r²SCAN+rVV10 predicts that the reaction F* + H* → HF (ligand's removal by adsorbed hydrogen; following HF → F* + H*) on Al(111) clean surface (periodic surface cell, 1.10 nm²) has a transition-state interatomic distance of the H–F bond made in the reaction of 1.14 Å, a TS bond length of the shorter of the two H–Al bonds that are cleaved of 2.27 Å, a transition-state interatomic distance of the H–Al bond broken in the reaction, larger of two values of 2.27 Å, a d(F–Al) at the TS (bond cleaved) of 1.92 Å and a lower-bound estimate of the transition structure's imaginary frequency of 897 1/cm.
harmonic transition-state theory on rev-vdW-DF2 gives the reaction Mo(CH2CHCH2)Cp(CO)2* → Mo(CH2CHCH2)Cp(CO)* + CO* on Mo(110) precovered with 11.4 O per nm² (cell cross-section 1.75 nm^2) (remark: this method missed its lab check on clean surfaces' barriers; the layer rearranges into a higher form than its reference, and a lower one may exist; the layer has a lower arrangement that the search missed; only an estimate, as no saddle converged; may be too fast, as any rise to the separated fragments isn't counted) a log10 of the forward rate constant in s⁻¹ at 200 °C of -0.3, a log10 of the forward rate constant in s⁻¹ at 300 °C of 1.8 and a log10 of the forward rate constant in s⁻¹ at 400 °C of 3.3.
r²SCAN+rVV10 gives the band of the in-plane vibration of H bonded to three Ru (the 3rd highest in wavenumber of 3 such; 2 modes per cell) at the reacting site after the step SiH2Cl* → SiH2* + Cl* (earlier: SiH2Cl2 dissociates at its bond to Cl) on bare Ru(0001) (1.0 nm² cell) (remark: such values missed their lab check in r2SCAN+rVV10; two H had left the Si atom beforehand, which the equation doesn't show; the product may have lower forms) an intensity-weighted band center in the harmonic approximation of 768 1/cm and a vibrational wavenumber in the harmonic approximation with hydrogen exchanged for deuterium of 543 1/cm.
B3LYP-D4/C-PCM predicts that the aqueous oxidation of the Si-Si bond of SiH(OSiH3)(SiH3)-SiH3 (a cluster model of silicon's native oxide) by H2O2 with HF (3 further explicit waters, etchant at 1 mol/L, its parts already together, multistep oxidation) (remark: this method missed its lab check) has a ΔG at 25 °C from the lower to the upper of the two points defining the ωB97M-V barrier of 102.2 kJ mol⁻¹.
PBE0-D3(BJ)//ωB97X-D3(BJ) gives the protolytic elimination of HBr from W(NH2)3Br2 + NH3 to form W(NH2)4Br in the gas phase (remark: the same calculation in ωB97M-V missed its lab check on transition metals' reaction enthalpies; strong spin-orbit coupling is left out) an enthalpy of reaction at 298 K of 70.9 kJ mol⁻¹.
r²SCAN with HSE06 band edges gives aluminum-site niobium (NbAl) in gallium aluminum nitride GaAl7N8 [Cm, monoclinic] (ordered alloy, Wyckoff position 4b coordinated by 4 N atoms at 1.89 Å on average, in the growth limit that minimizes the defect formation energy, with Nb and Al chemical potentials of -1.36 and -1.97 eV referenced to the pure elements) (remark: the defect may not keep this charge in a larger cell; an unsure finite-size correction; not checked against measurements) a defect formation energy ΔH_D,q (q = -3, E_F = E_V) of 20.05 eV.
LAK ΔSCF on r²SCAN geometries gives a Ti atom (bonded to 5 N at 2.06 to 2.14 Å and 1 O at 2.10 Å; bonded to the added O; 2.3 Å into the electrode from the electrode's outer plane) at interstitial O (0.3 Å into the electrode from the electrode's outer plane) in a stack of monoclinic HfO2(010) between TiN(001) electrodes with 7.5 more O per nm² (remark: atoms' shifts narrowly missed their lab check; one small model of the interface; includes a wider rearrangement of the stack; atoms move off their sites) a Ti 2p3/2 CEBE (zero at E_F, scale calibrated to one measured line) of 455.39 eV and a Ti 2p core-level shift relative to the mean binding energy inside the defect-free electrode of 0.36 eV.
r²SCAN ΔSCF on r²SCAN+rVV10 geometries gives a C atom (in a molecule with no bond to the surface; bonded to H, 2 C and Ru; C-C 1.41 to 1.42 Å, C-Ru 2.25 Å; one of 6 alike) of intact adsorbed (benzene)(1,3-cyclohexadiene)ruthenium on amorphous Al2O3 with a surface OH density of 7.2 nm⁻² (coverage = 0.90/nm2) (remark: not checked against measurements; one small patch, and a learned potential made the glass; the surface is metastable, as it has a lower form) a core-level C 1s binding-energy shift (relative to C bonded to H, 2 C and Ru in gaseous Ru(C6H6)(chd), a mean over 6 such atoms) of -0.51 eV, an initial-state part of the C 1s shift (relative to C bonded to H, 2 C and Ru in gaseous Ru(C6H6)(chd), a mean over 6 such atoms) of 0.15 eV and a final-state (screening) part of the C 1s shift (relative to C bonded to H, 2 C and Ru in gaseous Ru(C6H6)(chd), a mean over 6 such atoms) of -0.66 eV.
RPBE//r²SCAN+rVV10 gives the reaction Cu(acnac)* + Hacnac(g) → Cu(acnac)2* + H* (on O) (acnac = 4-iminopent-2-en-2-olate) at a top Cu atom (originally bonded to 3 O) on bare CuO(111) (1.39 nm² cell) (remark: not checked against measurements; a state may be metastable; another spin state is close in energy; includes a change of distant moments; its electronic state is in doubt; r2SCAN+rVV10 distorts this crystal's cell) a ΔE_rxn for the ligand-uptake step of 0.23 eV.
HSE06 on r²SCAN+rVV10 geometries predicts that (Sc, Mo) co-doped monoclinic ZrO2 (P21/c) with 12.5% Sc and 6.25% Mo on the cation sites (zero stress, one Zr26Sc4Mo2O64 special quasirandom structure (SQS)) (remark: not checked against measurements) has a calculated band gap (counting any defect levels) of 3.0 eV.
HSE06 hybrid DFT gives Cd on Ga's site next to F on N's site in wurtzite GaN [P63mc] (charge 0, spin 1/2, about C1 symmetry, nucleus: N with 3 Ga at 1.89 to 1.91 Å and 1 Cd at 2.16 Å, 3.82 Å from the atom with the most spin) (remark: this charge is never the stable one) a ¹⁴N A-tensor eigenvalue of smallest magnitude of 10.8 MHz, a ¹⁴N principal hyperfine coupling constant (middle by magnitude) of 10.9 MHz, a largest-magnitude principal value of the ¹⁴N hyperfine tensor of 16.1 MHz and a core-polarization contribution to the ¹⁴N isotropic hyperfine coupling constant of -1.53 MHz.
HSE06-D3(BJ)//r²SCAN+rVV10 predicts that the etch step CH3F(g) → CH3 (on 1 Ge) + F (on 1 Si) (CH3F breaking its C-F bond) on bare (100) surface of Si0.5Ge0.5, p(2×2) reconstructed with tilted dimers (supercell cross-section 1.22 nm²) (remark: not checked against measurements; one random arrangement of the alloy) has an activation barrier relative to the adsorbed reactants of 0.33 eV, a saddle-point energy relative to the separated-reactant asymptote of -0.01 eV, an E_a,rev of 3.00 eV and an overall barrier height (largest energy of any state relative to any preceding state) of 0.33 eV.
ωB97M-V/SMD//B3LYP-D4 predicts that Si(OSiH3)F2–OSiH3 + H3O⁺(aq) (Si–O acid hydrolysis, SiO2 cluster model) (6 additional explicit water molecules, 1 M etchant, associative mechanism) (remark: this method missed its lab check; probably too high, as the hydronium must stay beside the bond) has a gas-phase ΔE_el part of the activation Gibbs energy at 25 °C of 3.0 kJ mol⁻¹, an implicit solvation contribution to the free energy barrier at 25 °C of -19.0 kJ mol⁻¹, a ZPE part of the Gibbs barrier (25 °C) of 6.6 kJ mol⁻¹, a thermal enthalpy contribution to ΔG‡ at 25 °C of -6.2 kJ mol⁻¹ and a −TΔS contribution to ΔG‡ at 25 °C of 71.6 kJ mol⁻¹.
r2SCAN meta-GGA gives diffusion of interstitial argon in hafnium nitride HfN [Fm-3m, cubic] (highest transition state on the 3D diffusion pathway, Ar neighbors N ×4 and Hf ×6, host N moved off-lattice, with Ar dislodging one N and taking its place in the equilibrium geometry) a nearest Ar–N separation of 2.38 Å, a nearest Ar–Hf separation of 2.40 Å and a distance from Ar to the nearest ideal N lattice site (vacant) of 0.35 Å.
HSE06 at r²SCAN's lattice predicts that a complex of interstitial hydrogen and lanthanum-site zirconium (H_i–Zr_La) in A-La2O3 (charge +2, C1 symmetry, local vibrational mode: the 3rd highest of 3 found about its light atoms, a bend or wag of H across its bond to O) (remark: the structure may be metastable in r2SCAN; further local modes may be missing) has an ω_harm of 960 1/cm.
PBE0-D3(BJ)//ωB97X-D3(BJ) predicts that the gas-phase abstraction Rh(EtCp)(cod) + CH3 → Rh(cyclo[CH2CH2CHCHCH2CHCHCH])(EtCp) + CH4 (cod: 1,5-cyclooctadiene) (remark: the same calculation in ωB97M-V missed its lab check on transition metals' reaction enthalpies) has an enthalpy of reaction at 298 K of -69.8 kJ mol⁻¹.